Simulation summary

| compound | space group | case | functional | result |
|---|---|---|---|---|
| monoclinic zirconium dioxide | P2$_1$/c | chlorine–germanium defect pair (Cl$_{O}$–Ge$_{Zr}$) | r2SCAN meta-GGA | metastable transition level above valence band (+4/+3) -0.45 eV; metastable transition level above valence band (+3/+2) -0.61 eV; metastable transition level above valence band (+2/+1) -0.17 eV; metastable transition level above valence band (+1/0) 3.29 eV; metastable transition level above valence band (0/-1) 2.89 eV |
| m-hafnia | - | nitrogen–silicon defect pair (N$_{O}$–Si$_{Hf}$) | PBE0 | metastable transition level above valence band (+2/+1) 2.57 eV |